Simulation summary

Formula  Functional  Remark  log10 of the upper limit to the high-pressure-limit rate constant (s⁻¹) at 200 °C  log10 of the upper limit to the high-pressure-limit rate constant (s⁻¹) at 300 °C
the gas-phase reaction GaEt3(OH2) → GaEt3 + H2O  a collision-limit estimate on r2SCAN-D4//PBE0-D3(BJ)  not checked against measurements  12.4  13.0